DFT (r2SCAN) predicts that the (11-20) surface of Fe4Ni3 in R3m (3.7 Å film) has a DOS within ~0.2 eV of E<sub>F</sub> of 0.652 states/eV per atom, a near-E<sub>F</sub> spin polarization of -58.47 % and a largest local magnetic moment (spin contribution) of 3.185 Bohr magnetons. HISS gives the (010) face of MoW<sub>3</sub>N<sub>4</sub> in #31 (11.4 Å film) a computed E<sub>g</sub> of 0.0 eV. hybrid DFT (HSE06) predicts that the (100) face of VAgK<sub>2</sub>Se<sub>4</sub> in #70 (7.3 Å film) has a largest local magnetic moment (spin contribution) of 2.353 Bohr magnetons. DFT-PBEsol predicts that the (110) surface of inverse Heusler Mn2CoGe in F-43m (4.0 Å film) (remark: doubtful: the run may have ended in a false, metastable or unconverged electronic or spin state) has a net magnetic moment μ of 2.0 μ_B/atom.